DFT results

GaNi2Ti (P6_3/mmc, no. 194) was studied in r2SCAN meta-GGA, where its occupation n_4p per Ga atom equals 2.8 and its Ga 4p-band center vs. EF (occupied states) equals -3.52 eV.